Calculated properties

bare hexagonal La2O3(0001), F atom (in F4S; bonded to S; F-S 1.63 Å) of reacted SF6 (split into F4S (on La) and 2 × F (on La)), coverage 0.83 per nm² by PBEsol ΔSCF on r2SCAN+rVV10 geometries (remark: its lab check passed, but had no case like this; other products may be lower; a little less sure, as it converged slowly) → F 1s core ionization energy (relative to the vacuum level of the surface with no adsorbate, calibrated using one experimental peak) 691.62 eV
near-interface O vacancy in GeO2/Ge(001), 2.1 Å into the amorphous GeO2 from interface 1, total charge 0, reaction: Ge-Ge + H2O → Ge-OH + H-Ge by r2SCAN+rVV10 (remark: one path at one site in one model; not checked against measurements) → initial-state energy relative to the isolated neutral site and gas-phase H2O -0.28 eV, FS energy referenced to the separated reactants, neutral site and gas-phase H2O 0.52 eV
FE Hf0.5Zr0.5O2(111) (Pca2_1) between (111)-oriented rhodium plates with no voltage across them, 6 cation planes thick, ordered alloy, fcc Rh strained to fit the film, abrupt single-domain model, polarization counted from cubic fluorite, with 1/2 N added for each outermost cation at its top interface, polarized away from the top interface by PBEsol with a finer k-mesh on r2SCAN+rVV10 geometries (remark: not checked against measurements; includes any change in the interface's reconstruction) → uncorrected E_form relative to the stoichiometric interface, with the nitrogen chemical potential set by N2 at 0 K -0.07 eV per N added
Si–N bond cleavage in water of the SiON model cluster Si(OSiH3)(NH2)2–NHSiH3 by HF2⁻ accompanied by NH4⁺, with 3 extra waters treated explicitly, 1 mol L⁻¹ preassembled etchant, via an associative path other than the lowest path identified by ωB97M-V/C-PCM//B3LYP-D4 (remark: this method missed its lab check; ωB97M-V's Si-N barriers are far below those from measured etch rates) → Gibbs free energy barrier at 25 °C (largest rise from the reactants or any preceding minimum) 73.3 kJ/mol
nickel disilicide (Fm-3m, cubic), Ge substitutional on Ni by PBEsol on r2SCAN geometries (remark: not checked against measurements) → dissolution energy of Ge with elemental bulk Ge and Ni as reference states 3.86 eV
(101)-oriented α-cristobalite SiO2 with surface concentrations of 2.4 × 10¹⁴ OSi(CH3)3/cm² and 2.4 × 10¹⁴ OH/cm², C atom (in a molecule with no bond to the surface; bonded to H, 2 C and Hf; one of 8 alike) of intact adsorbed Hf(MeCp)2Me(OMe), areal coverage of 0.61 per square nanometer by r2SCAN+rVV10 (remark: one of several forms of this termination) → C–H bond length 1.08 Å, shortest C–C bond length 1.40 Å, longest C-C bond distance 1.42 Å, C–Hf bond length 2.53 Å, vertical distance above the highest heavy atom of the adsorbate-free surface 3.1 Å
reaction HCl* + O* → OH* + Cl* on Mo/N-terminated β-Mo2N(001) by rev-vdW-DF2 (remark: this method missed its lab check; no saddle, as the path falls straight to the products) → E_max(proposed path) − ΣE(separately adsorbed reactants) 0.05 eV
diamond cubic silicon (Fd-3m, cubic), defect pair of a substitutional In dopant and a substitutional Pt dopant, most stable configuration of each charge state by r²SCAN (remark: the spin is unsure) → V_rel (q = -1, EF = VBM) 9.4 Å³, relaxation volume in charge state -1 with the Fermi level at the conduction band minimum 12.2 Å³, minimum dE_f/dε over defect orientations for biaxial tensile strain in the (001) plane, q = -1, EF at the VBM -147 meV/%, biaxial strain coefficient of the defect formation energy ((001) plane, tensile positive), highest value over all orientations, charge state -1, Fermi energy at the valence-band edge -34 meV/%, minimum ∂E_form/∂ε over orientations, uniaxial tension along [110] with lateral relaxation, charge state -1, Fermi level at Ev -165 meV/%, maximum strain derivative of the defect formation energy over orientations, uniaxial tension along [110], charge state -1, Fermi level at the VBM 27 meV/%
excess sulfur atom in a-Ta2N, averaged over supercells, no ZPE correction by RPBE on rescaled r2SCAN geometries (remark: not checked against measurements; a most stable site has a host atom moved to another place, and a lower one may have been missed; a learned potential made the glass) → solution energy E_sol at the lowest-energy site (per atom, referenced to triplet S2 gas) -2.29 eV
Si0.5Ge0.5(100), dimers OH-terminated on Si and H-terminated on Ge, alternating sides along the row, band of the Si-O stretch of OH bonded to Si (mixed with the bend of OH bonded to Si; motion of the slab's own bonds; 2 modes per cell) at the reacting site after the step O-H* + SiMe3(NMe2) → O-SiMe3* + HNMe2, in-plane cell area of 1.2 nm² by GGA-PBEsol (remark: one random arrangement of the alloy; the product may have lower forms) → average length of the bonds undergoing the stretching vibration 1.667 Å
amorphous ternary oxide containing indium and zinc in a mole ratio of 1 to 3, O atom (neighbours Zn at 1.95 Å (which has 4 O), Zn at 2.05 Å (5 O), In at 2.14 Å (4 O), In at 2.27 Å (6 O); 1.93 Å from the defect) at an O vacancy (charge +2; the missing O was bonded to 1 In and 3 Zn; nearest metals Zn at 2.3 Å, In at 2.3 Å, Zn at 2.6 Å, Zn at 2.7 Å and Zn at 2.7 Å) by r²SCAN (remark: not checked against measurements; a learned potential made the glass; without the cell's charged background, about 0.2 eV higher per unit of positive charge; with the core hole its sign may differ) → initial-state contribution to the O 1s binding energy shift from the average over O atoms in the defect-free film 0.45 eV, initial-state ΔBE(O 1s) vs. the same atom without the defect 0.88 eV
gas-phase protolysis Rh(EtCp)(CO)2 + HCl → RhCl(CO)2 + EtCpH, EtCpH: 1-ethylcyclopentadiene by transition-state theory with Eckart tunneling on PW6B95-D3(BJ)//ωB97X-D3(BJ) (remark: the same calculation in ωB97M-V missed its lab check on rates) → log₁₀[k∞(100 °C)/(cm³ molec⁻¹ s⁻¹)] -27.0, log₁₀[k∞(200 °C)/(cm³ molec⁻¹ s⁻¹)] -24.1, log₁₀[k∞(300 °C)/(cm³ molec⁻¹ s⁻¹)] -22.3, log₁₀[k∞(400 °C)/(cm³ molec⁻¹ s⁻¹)] -20.9
RhAl (Pm-3m), Ga migration by the vacancy mechanism, on Rh's site, paired with a vacancy of Rh by r²SCAN (remark: this method missed its lab check; an upper bound) → Q at fixed vacancy concentration 3.30 eV
α-alumina (R-3c, rhombohedral), defect pair of a Mg substitutional on Al and a Zn substitutional on Al, charge +1, spin 3/2, about C1 symmetry, nucleus: Al with 6 O at 1.83 to 1.99 Å, 6.6 Å from the atom with the most spin by HSE (remark: the isotropic part lacks core polarization) → isotropic component of the aluminum-27 hyperfine interaction -8.08 MHz, ²⁷Al dipolar hyperfine coupling b (A∥ = a_iso + 2b) 0.38 MHz
SiH4 adsorbed on Si-terminated IrSi(011) (axes b < a < c) precovered with 5.1 F per nm², in-plane cell area 1.57 nm² by RPBE//rev-vdW-DF2 (remark: the same calculation in rev-vdW-DF2 missed its lab check on clean surfaces; an adsorbed state may be short-lived; it may split as it lands) → binding energy to the surface (negative if bound) 0.03 eV
4H-silicon carbide, Zn substitutional on Si, 4H phase, Si h site, -1 charge state with 1 unpaired electron, 1×10²⁰ defects per cm³, without scattering by free carriers, at 300 K in the relaxation time approximation by r2SCAN + T-matrix and Boltzmann transport (remark: this method missed its lab check on dopants that give free carriers; the defect's scattering is probably a little low; leaves out scattering by the defect's spin or reorientation; rough, as its electronic state depends on the k-points) → frequency at which the cumulative κL reaches 50% of its total 2.6 THz, Λph at 50% cumulative κph 1700 nm
hexagonal boron nitride, defect pair of a N-on-B antisite defect and a N-on-B antisite defect, at the measured lattice, charge 0, atom: B with 3 N at 1.44 to 1.49 Å, 2.5 Å from the defect by HSE06 ΔSCF on r2SCAN geometries (remark: such values missed their lab check, which had only other elements) → B 1s BE shift vs. pristine crystal 0.36 eV
Si-doped cubic BN (F-43m) with 3.12% of the N sites substituted (2.7×10²¹ cm⁻³), periodic dopant array, charge state q = 0, cell fixed to the undoped r2SCAN lattice, local symmetry 3m, no SOC by TASK on r2SCAN geometries (remark: not checked against measurements; another form is close in energy, and other methods may prefer it) → theoretical centroid of the second-lowest minority-spin impurity band in the band gap, measured from the valence band maximum 3.03 eV, theoretical minimum of the second-lowest minority-spin dopant-induced band in the gap relative to the valence band maximum 2.74 eV, theoretical upper edge of the second-lowest minority-channel impurity band within the gap, above the valence-band edge 3.31 eV, fractional occupancy of the second-lowest impurity band in the band gap, minority spin 0.0 %, Si share of the second-lowest minority-spin impurity band in the gap 27 %, weight of the second-lowest minority-spin in-gap impurity band on the atoms neighboring Si 32 %
parallel bilayer of H-WTe2 on GaS midway between AbbA BcB and AbbA CaC stacking, stacking listed bottom to top, anions in uppercase, layers strained to a common in-plane lattice constant by r2SCAN+rVV10 (remark: not checked against measurements) → energy relative to AbbA BcB stacking 8.19 meV per unit cell, perpendicular distance between facing atomic planes of neighbouring layers 3.534 Å, change in electrostatic potential from the bottom vacuum to the top vacuum -17.4 mV
phosphorus-doped oxide (PSG) with 1 P per 8 Si (Si32P4O74 cell), reaction Si-O + H2S → Si-SH + H-O of one molecule with one Si-O bond, a single typical 1.61 Å bond between the attacked Si (bound to 4 O) and the leaving O (bound to 2 Si, bond angle 158°) by transition-state theory on r2SCAN+rVV10 (remark: not checked against measurements; the glass is a bond-switching model; no tunnelling or back reaction) → decadic logarithm of the kinetic prefactor in s⁻¹ with the zero-point vibrational term at 25 °C 12.0, log₁₀ of the elementary-step rate constant in s⁻¹ once the molecule has reached the bond, at 400 °C -7.4, log₁₀ k_eff (effective rate per bond in s⁻¹, equilibrium with 1 bar gas, 400 °C) -13.7, decadic logarithm of the kinetic prefactor in s⁻¹ with the zero-point vibrational term at 400 °C 11.8, log₁₀ of the elementary-step rate constant in s⁻¹ once the molecule has reached the bond, at 900 °C 0.7, log₁₀ k_eff (effective rate per bond in s⁻¹, equilibrium with 1 bar gas, 900 °C) -5.8
reaction Cu(CF3C(O)CC(CF3)O)(hfac)* → Cu(hfac)* + CF3C(O)CC(CF3)O* on Al/Cu-terminated η2-CuAl(001) (axes b < c < a), hfac: hexafluoroacetylacetonate by r2SCAN+rVV10//rev-vdW-DF2 (remark: the same calculation in rev-vdW-DF2 missed its lab check; only an estimate, as no saddle converged) → Ea from the adsorbed reactant 0.68 eV
Sn-doped BP (F-43m, 6.25% of B sites substituted, 2.7×10²¹ cm⁻³), non-SOC calculation, ordered array of neutral impurities, host at its undoped r2SCAN lattice constants by TASK on r2SCAN geometries (remark: the same calculation in HSE06 missed its lab check) → theoretical change in the gap between the host-like VBM and CBM on doping -0.334 eV
amorphous 1:1:4 indium-gallium-zinc oxide, O atom (of a hydroxyl; neighbours Zn at 1.97 Å (which has 4 O), Zn at 2.08 Å (5 O), Zn at 2.21 Å (5 O); H at 0.976 Å; 0.98 Å from the defect) at interstitial H (charge +1; as a hydroxyl; nearest metals Zn at 2.4 Å, Zn at 2.5 Å, Zn at 2.5 Å, Zn at 2.7 Å and In at 3.2 Å) by r2SCAN with half a core hole (remark: such values missed their lab check; a learned potential made the glass) → O K-edge absorption onset shift relative to the same atom without the defect 1.89 eV, shift in the center of gravity of the O K-edge absorption relative to the same atom without the defect 1.15 eV
amorphous In-Ga-Zn oxide (In:Ga:Zn = 1:4:1), O atom (bonded to 3 Ga; 2.85 Å from the defect) at an O vacancy holding two H (charge 0; as two H on metals; the missing O was bonded to 1 In, 1 Ga and 1 Zn; nearest metals Ga at 1.7 Å, Zn at 2.1 Å, In at 2.3 Å, Ga at 3.3 Å and Ga at 3.7 Å) by r²SCAN (remark: such values missed their lab check; a learned potential made the glass) → oxygen-17 quadrupolar coupling C_Q 4.56 MHz, quadrupolar asymmetry parameter ηQ 0.50
ZrSi2 (Cmcm), B migration by the interstitial mechanism, at rest B takes a site of Si and pushes that atom out by RPBE on rescaled r2SCAN geometries (remark: not checked against measurements; an unconverged hop may be higher) → 3D migration energy barrier Em without zero-point correction 1.11 eV, Em for 3D diffusion (incl. r2SCAN ZPE) 1.12 eV
pristine (111) facet of bixbyite-phase In2O3, etch step *OH + *OH → *O + H2O(g) (H2O forming from OH and a neighbouring OH; once the site has reacted with 2 HBr), simulation cell of 1.78 nm² by transition-state theory on RPBE//r2SCAN+rVV10 (remark: not checked against measurements; the initial surface may have a lower form; the products lie above the transition state) → log₁₀ k at 25 °C (barrier crossing, k in s⁻¹) -8.9, log₁₀ k at 250 °C (barrier crossing, k in s⁻¹) 0.5, log₁₀ k at 600 °C (barrier crossing, k in s⁻¹) 5.4
N2H4 on Ru(0001) + 3.1 Me-amd/nm² precoverage, 1.59 nm² cell, Me-amd: N,N'-dimethylacetamidinate by rev-vdW-DF2 (remark: this method missed its lab check on clean surfaces; the clean surface's cell may differ in width) → change in adsorption energy relative to the clean surface (positive = weaker binding) 1.05 eV
TiN(001)/a-HfO2/TiN(001) stack, O atom (bonded to 3 Hf at 1.97 to 2.28 Å; 2.5 Å from the defect's centre; 4.2 Å into the amorphous HfO2 from the electrode's outer plane) at an O vacancy (2.2 Å into the amorphous HfO2 from the electrode's outer plane) in a stack by PBEsol ΔSCF on r2SCAN geometries (remark: atoms' shifts narrowly missed their lab check; one small model of the interface; the stack has a lower, rebuilt form; includes a wider rearrangement of the stack; atoms move off their sites; the oxide's binding energies are probably too high) → O 1s XPS peak position in binding energy (EF = 0, calibrated to one measured peak) 531.78 eV
pristine AlN(10-10), reacted SiH3(NiPr2) (split into C6H16NSi (on Al and N) and H (on Al)), areal coverage of 1.08 per square nanometer by r2SCAN on r2SCAN+rVV10 geometries (remark: other products may be lower) → vacuum level with the adsorbate relative to that of the adsorbate-free surface -1.19 eV
amorphous In-Ga oxide (In:Ga = 3:1), O atom (bonded to 3 In and 1 Ga; 3.86 Å from the defect) at an O vacancy (charge +2; the missing O was bonded to 2 In and 1 Ga; nearest metals Ga at 2.0 Å, In at 2.5 Å, In at 3.0 Å, In at 3.2 Å and Ga at 3.4 Å) by r²SCAN (remark: such values missed their lab check; a learned potential made the glass; includes a lasting rearrangement of the glass) → oxygen-17 quadrupolar coupling C_Q 2.68 MHz, quadrupolar asymmetry parameter ηQ 0.84
amorphous ternary oxide containing indium and zinc in a mole ratio of 2 to 1, O atom (bonded to 2 In and 2 Zn; 2.58 Å from the defect) at an O vacancy holding one H (charge -1; as H on metal; the missing O was bonded to 4 In; nearest metals In at 2.0 Å, In at 2.2 Å, In at 2.3 Å, In at 2.6 Å and Zn at 3.5 Å) by LAK on r2SCAN geometries (remark: such values missed their lab check; a learned potential made the glass; it may ionize in a larger cell; metals trap two of the electrons, and in HSE06 such forms are almost never as stable as charge +1) → oxygen-17 quadrupolar coupling C_Q 2.97 MHz
Sb on W's site in amorphous Ru46W28N26, mean over sites by PBEsol on r2SCAN geometries (remark: not checked against measurements; a learned potential made the glass; only 2 sites gave a value) → E_sub with μ_Sb and μ_W set to the bulk elements 2.19 eV